TiBiS2 (No. 166)
functional: r²SCAN
Re(ε) at 633 nm: -1.7
Im(ε) at 633 nm: 8.2

TiZr4Hf3N8 (No. 166)
functional: r²SCAN
Re(ε) at 633 nm: -14
Im(ε) at 633 nm: 3.3

Sn2Al3Y3 (No. 63)
functional: r²SCAN
Re(ε) at 633 nm: 2.7
Im(ε) at 633 nm: 20

Ca2MgRh2Sn3 (Cm)
functional: r²SCAN
Re(ε) at 633 nm: 0.96
Im(ε) at 633 nm: 13

AgOs2O2Br6 (Cm)
functional: r2SCAN+rVV10
Re(ε) at 633 nm: 3.9
Im(ε) at 633 nm: 3.1

Pd9NbSc2 (No. 123)
functional: r²SCAN
Re(ε) at 633 nm: 5.9
Im(ε) at 633 nm: 37

AlPt2Sr (No. 166)
functional: r²SCAN
Re(ε) at 633 nm: -7.1
Im(ε) at 633 nm: 12

Sc4NiPd3 (P4/mmm)
functional: r²SCAN
Re(ε) at 633 nm: -3.7
Im(ε) at 633 nm: 7.0

CaBi5 (Cmmm)
functional: r2SCAN+rVV10
Re(ε) at 633 nm: -18
Im(ε) at 633 nm: 29

BaK3Cs4Cl8 (No. 166)
functional: r2SCAN+rVV10
Re(ε) at 633 nm: 1.8
Im(ε) at 633 nm: 0.16

Mg6Pd7Al16 (Fm-3m)
functional: r²SCAN
Re(ε) at 633 nm: -11
Im(ε) at 633 nm: 23

Ga4Ru5Ge (No. 123)
functional: r²SCAN
Re(ε) at 633 nm: 2.1
Im(ε) at 633 nm: 6.0

MoNb2B6 (No. 191)
functional: r²SCAN
Re(ε) at 633 nm: -14
Im(ε) at 633 nm: 23

Zn12Cu5Sc2 (No. 166)
functional: r²SCAN
Re(ε) at 633 nm: -8.7
Im(ε) at 633 nm: 12

tetragonal CaSi2
functional: r²SCAN
Re(ε) at 633 nm: -3.3
Im(ε) at 633 nm: 11

Zr2PSe2 (No. 166)
functional: r2SCAN+rVV10
Re(ε) at 633 nm: 5.0
Im(ε) at 633 nm: 11